## Ba11Ga9C60 (space group Amm2)
r2SCAN+rVV10 results
enthalpy of formation: -0.16 eV per atom

## ScSbS3 (space group Pnma)
r2SCAN meta-GGA results
enthalpy of formation: -1.25 eV per atom

## Al4Sb3As (space group I-42m)
r2SCAN+rVV10 results
computed energy band gap: 1.36 eV

## Li6La2Al6Ti2O19 (space group R-3)
r2SCAN+U results
net magnetic moment μ: 0.00 μB/atom